Simulation summary

With r2SCAN+rVV10, we obtain for SrAg2HgBr6 [R3] a formation energy of -1.01 eV per atom. With r2SCAN, we obtain for Mg₅Au₃ [I4/mcm, no. 140] a plasma frequency of 5.16 eV, a rms Fermi velocity of 7.98 ×10⁵ m/s, a resistivity times mean free path of 15.8 ×10⁻¹⁶ Ω m², a lowest plasma frequency of 4.99 eV, a highest plasma frequency of 5.49 eV and a resistivity times mean free path along best axis of 14.6 ×10⁻¹⁶ Ω m².